At the r²SCAN+rVV10 level, a top Ga atom (originally bonded to 3 F and 2 O) carrying 1 CH3CN on fluorinated β-Ga2O3(010), with 11.6 F per nm² (1.37 nm² cell) (remark: the surface is metastable, as it has a lower form) shows a Bader charge q of the gallium atom of 2.10 e, a combined Bader charge of the ligands of 0.16 e, an outward displacement of the Ga atom of 0.17 Å, a minimum bond length of the Ga atom to the surface of 1.89 Å and a remaining back-bond count of the Ga atom to the surface of 5.